| crystal | symmetry | case | method | remark | result |
|---|---|---|---|---|---|
| AlGa2NAs2 | Imm2, orthorhombic | under uniaxial strain of +1.5% in the [100] direction | GGA-PBEsol | - | E(ε) − E(0) 1.799 meV atom⁻¹; uniaxial normal stress (compression negative) 2.151 GPa |
| C15 TaV2 | Fd-3m, cubic | +1.6% equibiaxial strain in (111), other strain components zero | PET-MAD-S 1.6 (machine-learned potential) | - | E(ε) − E(0) 8.960 meV atom⁻¹; ⟨σ∥⟩ (tension positive) 5.815 GPa |
| Ge2Sn4Se5Te | P3m1, trigonal | -1.5% biaxial strain parallel to (11-20) | N12 | - | E(ε) − E(0) 2.948 meV atom⁻¹; ⟨σ∥⟩ (tension positive) -1.075 GPa |
| ZnTiO3 | Cmc21 | -1.5% uniaxial strain along [010] | GGA-PBEsol | - | E(ε) − E(0) 1.173 meV atom⁻¹; uniaxial normal stress (compression negative) -2.404 GPa |
| SnSi3 | Cmcm, orthorhombic | -3% biaxial strain parallel to (001) | PET-OMAD-S (machine-learned potential) | - | E(ε) − E(0) 16.88 meV atom⁻¹; ⟨σ∥⟩ (tension positive) -3.826 GPa |
| Sr2P2O7 | C2/m, monoclinic | applied [001]–[010] shear of +2.25% | r²SCAN | - | E(ε) − E(0) 0.709 meV atom⁻¹; τ_shear 0.689 GPa |
| 1T-HfS2 | P-3m1 | +3.6% uniaxial strain along [1-100] | rev-vdW-DF2 | - | E(ε) − E(0) 11.40 meV atom⁻¹; uniaxial normal stress (compression negative) 4.676 GPa |
| 1T-PtS2 | - | applied [1-100]–[0001] shear of +0.75% | rev-vdW-DF2 | - | E(ε) − E(0) 0.115 meV atom⁻¹; τ_shear 0.269 GPa |
| rhombohedral BaBiO3 | - | under uniaxial strain of -1.6% in the [0001] direction | optB88-vdW | - | E(ε) − E(0) 1.774 meV atom⁻¹; uniaxial normal stress (compression negative) -2.077 GPa |
| MgZnO2 | R-3m, rhombohedral | under uniaxial strain of -0.8% in the [0001] direction | r²SCAN | - | E(ε) − E(0) 0.586 meV atom⁻¹; uniaxial normal stress (compression negative) -2.380 GPa |
| Cs5AgCl4 | I4/mmm, tetragonal | +1.6% strain along the [001] axis, no transverse cell relaxation | GGA-PBEsol | - | E(ε) − E(0) 0.910 meV atom⁻¹; uniaxial normal stress (compression negative) 0.410 GPa |
| CoPd3 | P4/mmm, tetragonal | +2% equibiaxial strain in (001), other strain components zero | HSE | doubtful | E(ε) − E(0) 9.667 meV atom⁻¹ |
| SnSe2O6 | P21/c, monoclinic | -1.2% biaxial strain parallel to (100) | LDA | - | E(ε) − E(0) 0.704 meV atom⁻¹; ⟨σ∥⟩ (tension positive) -0.640 GPa |
| ScAlCO | P63mc, hexagonal | under uniaxial strain of +0.8% in the [1-100] direction | PET-MAD-S 1.6 (machine-learned potential) | - | E(ε) − E(0) 0.724 meV atom⁻¹; uniaxial normal stress (compression negative) 2.406 GPa |
| YRuCu | Imma, orthorhombic | +2% biaxial strain parallel to (001) | PET-OMat-S (machine-learned potential) | - | E(ε) − E(0) 6.357 meV atom⁻¹; ⟨σ∥⟩ (tension positive) 2.836 GPa |
| LaSbS2F2 | Pmn21 | +2.25% biaxial strain in the (001) plane | LDA | - | E(ε) − E(0) 6.306 meV atom⁻¹; ⟨σ∥⟩ (tension positive) 2.572 GPa |